[r2SCAN+rVV10] Ag2GeSSe2 (Cmc21), (010) surface plane, t_film = 3.6 Å: surface energy = 0.3 J/m^2
[HISS] HfNi2Si2 (I4/mmm), Sn substituting for Si, 1 in 10: near-Fermi-level density of states (DOS, window half-width ≈ 0.4 eV) = 0.327 states/eV per atom
[DFT-HSE06] Sr2P (R-3m), (10-11) surface plane, t_film = 11.2 Å: near-Fermi-level density of states (DOS, window half-width ≈ 0.2 eV) = 0.363 states/eV per atom
[WC] rhombohedral GeTe, Ti incorporated on the Ge sublattice (TiGe), 1-in-16 replacement: cell spin magnetic moment = 2 μB, largest on-site spin moment = 1.205 μB